DFT results

At the PET-MAD (a learned potential) level, O/Al(1 ML)/Ta(110) shows an O adsorption energy at 1/4 ML coverage of -5.54 eV, a differential E$_{ad}$ of O (θ from 1/4 to 1/2 ML) of -5.49 eV, a differential E$_{ad}$ of O (θ from 1/2 to 1 ML) of -6.00 eV and a wavenumber of the perpendicular mode of adsorbed O at 1/4 ML of 320 cm^-1.
According to HSE06 with spin–orbit coupling, the Sb_Si defect coordinated to 2 Ge and 2 Si at site 2 in plane 3 of Si$_{0.5}$Ge$_{0.5}$/a-Ti$_{0.50}$(Si,Ge)0.50 junction sample 12 has a bulk-to-site segregation energy of -0.92 eV and a change in electron barrier height (ΔΦ$_B$,n) of -0.960 eV.
According to r²SCAN (our DFT code, on a learned potential's structure, grain ang: 18, mesh ang: 45, relaxed ang: 13), a Σ13(134) molybdenum grain boundary has a grain boundary energy of 1.93 J m⁻².
According to r²SCAN (CP2K, on a learned potential's structure, mesh ang: 28, transmission mesh ang: 130), a Σ5(310) grain boundary in Cu has an area-specific resistance of 0.151 fΩ m².
At the r²SCAN level, a (21-30) grain boundary in Ru with O in hole 1 and O in hole 2 shows a segregation energy per defect of -2.09 eV, a grain boundary energy of -0.32 J m⁻², a grain boundary excess volume of 0.560 Å and an area-specific resistance of 0.748 fΩ m².
At the HSE06 with spin–orbit coupling level, B substituting for Si in plane 5 (site 1, 4 Si neighbors) at the a-Ti$_{0.50}$Si$_{0.50}$/Si interface, sample 1 shows a bulk-to-site segregation energy of -0.81 eV and a change in electron barrier height (ΔΦ$_B$,n) of 0.914 eV.
According to r²SCAN (VASP, relaxed, k points: 4), P substituting for Si in plane 3 (site 1, 4 Si neighbors) at the a-Ti$_{0.33}$Si$_{0.67}$/Si interface, sample 3 has a bulk-to-site segregation energy of -0.47 eV, a change in electron barrier height (ΔΦ$_B$,n) of -0.670 eV and a ΔV on dopant incorporation of -2.54 Å³.
At the LDA (VASP, on a learned potential's structure, mesh ang: 32) level, a Σ11(113) grain boundary in Ir with H in hole 1 shows a segregation energy per defect of -0.43 eV and a grain boundary energy of 0.0700 J m⁻².
At the r²SCAN (VASP, unrelaxed, k points: 2) level, P substituting for Si in plane 2 (site 2, 4 Si neighbors) at the a-Ni$_{0.50}$Si$_{0.50}$/Si interface, sample 2 shows a bulk-to-site segregation energy of -0.62 eV and a change in electron barrier height (ΔΦ$_B$,n) of -0.489 eV.
According to r²SCAN (VASP, cutoff ev: 450, mesh ang: 32), a Σ11(113) grain boundary in Co with O in hole 1 has a segregation energy per defect of -0.56 eV and a grain boundary energy of -0.32 J m⁻².
At the LDA (CP2K, on a learned potential's structure, mesh ang: 28, transmission mesh ang: 130) level, the C-doped Σ5(310) boundary of Mo with dopant atoms in interstitial sites 1 and 3 and in place of the tight-site Mo atom shows an area-specific resistance of 1.642 fΩ m².
At the LDA (Quantum ESPRESSO, on a learned potential's structure, mesh ang: 32) level, a Σ7(123) grain boundary in Mo with O for its tight atom, in a 2-fold cell shows a segregation energy per defect of -2.12 eV and a grain boundary energy of 1.15 J m⁻².